{"compound": "intermetallic PtAg3", "space_group": "Pm-3m", "method": "r2SCAN, from the Fermi surface", "⟨ħω_p⟩ [eV]": 7.18}
{"compound": "RhTe3", "space_group": "Pnnm", "method": "r2SCAN+D4, from the Fermi surface", "⟨ħω_p⟩ [eV]": 0.50}
{"compound": "Zr2PtN", "space_group": "Cmcm", "method": "r2SCAN, from the Fermi surface", "⟨ħω_p⟩ [eV]": 4.13}
{"compound": "cesium niobium tin bromide Cs2Nb3Sn5Br", "space_group": "P-3m1", "method": "r2SCAN, from the Fermi surface", "⟨ħω_p⟩ [eV]": 3.00}
{"compound": "2H-NbS2", "space_group": "P63/mmc", "method": "PBEsol, from the Fermi surface", "⟨ħω_p⟩ [eV]": 3.32}
{"compound": "intermetallic Mg2Ga5", "space_group": "I4/mmm", "method": "r2SCAN, from the Fermi surface", "⟨ħω_p⟩ [eV]": 4.88}
{"compound": "K3Pt2H8", "space_group": "P4/mmm", "method": "r2SCAN+rVV10, from the Fermi surface", "⟨ħω_p⟩ [eV]": 3.02}
{"compound": "La2C2I", "space_group": "C2/c", "method": "r2SCAN, from the Fermi surface", "⟨ħω_p⟩ [eV]": 3.36}